As on the O site (AsO) in ZnInGaO4 (zinc indium gallium oxide) (R3m) (ordered model, (1 Ga + 3 Zn)-coordinated O site, charge -1) was studied in DFT (PBEsol) (remark: its small supercell probably lowers the symmetry), where its As self-force constant along the softest principal axis equals 14.2 eV/Å², its intermediate principal value of the onsite force-constant tensor Φ_ii of the arsenic atom equals 15.9 eV/Å² and its As self-force constant along the stiffest principal axis equals 16.1 eV/Å².
Within r2SCAN meta-GGA, an As interstitial (As_i) in zincblende GaP (charge -1) is found to have an As self-force constant along the softest principal axis of 6.6 eV/Å², an intermediate principal value of the onsite force-constant tensor Φ_ii of the arsenic atom of 12.0 eV/Å² and an As self-force constant along the stiffest principal axis of 18.7 eV/Å².